Q: What does r2SCAN meta-GGA give for Ru5Mo in Cmmm (+2% biaxial strain in the (001) plane, other dimensions held)?
A: The calculated VBM–CBM gap is 0.00 eV.

Task: estimate the r2SCAN meta-GGA result for Al3Co in P63/mmc (+0.75% uniaxial strain along [0001]).
Answer: mean density of states in a window of roughly ±0.2 eV centred on E_F 0.179 states/eV per atom, E_strain 0.708 meV atom⁻¹ and axial stress under uniaxial loading (tensile positive) 2.176 GPa

Task: estimate the HSE06 hybrid DFT result for Na2BaGeSSe3 in Cm.
Answer: minimum first-shell coordination distance d_min of Se 2.356 Å and longest Se–neighbour distance in the first coordination sphere 2.366 Å

Q: What does r2SCAN meta-GGA give for OsCs2Cl2Br4 in I4/mmm?
A: The crystallographic density D_x is 4.612 g/cm³, the mean nearest-neighbour (NN) spacing is 2.729 Å, the a-axis length is 7.643 Å, the lattice parameter c is 10.44 Å and the mean Os-site bond distance (CN = 6) is 2.454 Å.

Task: estimate the mBEEF result for Ga5NiSc in P4/mmm.
Answer: cell volume per atom 16.0 Å3/atom

Task: estimate the DFT-LDA result for WV2C2 in Cmc21 (remark: doubtful: it includes the strain energy of another functional's geometry).
Answer: enthalpy of formation -0.39 eV/atom

Task: estimate the DFT (PBEsol) result for NdAuO2 in R-3m.
Answer: crystallographic density D_x 10.59 g/cm³, mean nearest-neighbour (NN) spacing 2.401 Å, a-axis length 3.626 Å, lattice parameter c 15.42 Å and mean Au-site bond distance (CN = 6) 2.596 Å

Q: What does AK13 give for NaAg3HfTe4 in P-43m (+2.4% uniaxial strain along [001])?
A: The calculated minimum direct band gap is 2.566 eV.